{"formula": "vanadium diarsenide (VAs2)", "sg": "C2/m", "case": "neutral arsenic vacancy (Vac_{As}), Wyckoff position 4i (0.15, 0, 0.53), As-rich limit", "xc": "r2SCAN", "unrelaxed formation energy [eV]": 2.20}
{"formula": "O7SbY3", "sg": "Cmcm", "case": "neutral yttrium vacancy (V_{Y}), 8g site at (0.23, 0.27, 0.25), under Y-rich conditions", "xc": "r2SCAN", "unrelaxed formation energy [eV]": 15.89, "change of net moment [μB]": 1}